Simulation summary

r2SCAN run on VMnP2 (Pmc21) finished: theoretical density = 5.01 g/cm3, ΔE vs. competing phases = 19 meV atom⁻¹, cohesive energy E_c = 4.38 eV per atom, Fermi-level density of states = 0.48 per eV per atom
r²SCAN+rVV10 run on TlCuTe (P6̄m2) finished: theoretical density = 8.01 g/cm3, cohesive energy E_c = 3.15 eV per atom, Fermi-level density of states = 0.16 per eV per atom
r2SCAN run on Ti₇Co₁₆PbGe₈ (Fm3̄m) finished: theoretical density = 8.57 g/cm3, ΔE vs. competing phases = 93 meV atom⁻¹, cohesive energy E_c = 4.80 eV per atom, Fermi-level density of states = 0.18 per eV per atom
PBEsol run on pyrochlore Y₂Ti₂O₇ finished: theoretical density = 5.05 g/cm3, ΔE vs. competing phases = 17 meV atom⁻¹ [expt.: density 5030 kg/m³]
r2SCAN run on Ni6SnSb (Pmm2) finished: theoretical density = 9.82 g/cm3, ΔE vs. competing phases = 17 meV atom⁻¹, cohesive energy E_c = 4.33 eV per atom, Fermi-level density of states = 0.63 per eV per atom
r2SCAN run on CoNiAl₂ (P4/mmm) finished: theoretical density = 6.14 g/cm3, ΔE vs. competing phases = -1 meV atom⁻¹, cohesive energy E_c = 4.75 eV per atom, Fermi-level density of states = 0.33 per eV per atom
r2SCAN run on Th₂Zr₃Si₄ (P2₁/c) finished: theoretical density = 7.42 g/cm3, ΔE vs. competing phases = -46 meV atom⁻¹, cohesive energy E_c = 6.20 eV per atom, Fermi-level density of states = 0.66 per eV per atom
r2SCAN run on Ba6Sm2CoAl3O15 (Cc) finished: theoretical density = 6.17 g/cm3